Computed values

| compound | space group | case | functional | remark | volume difference from the pure host crystal per calcium atom [Å^3] |
|---|---|---|---|---|---|
| copper | Fm-3m | ordered alloy with calcium at a site fraction x = 1/16 on the copper sublattice, neutral Cu15Ca cell, space group Im-3m | DFT-r2SCAN | good to about 1 Å³ | 15.3 |